Computed values

compound	symmetry	method	electron effective mass [m0]
RbLi2InCl6	R-3	r2SCAN+D3(BJ)-ATM	0.88